Compound & Symmetry & Theory & Ionisation energy [eV] & experimental value \\
\hline
(11-1)-oriented baddeleyite-type O$_2$Ti surface & P2$_1$/c, no. 14 & r²SCAN & 7.37 & O2Ti (anatase, I41/amd): ionisation energy 7.3 eV (valence band maximum relative to vacuum) \\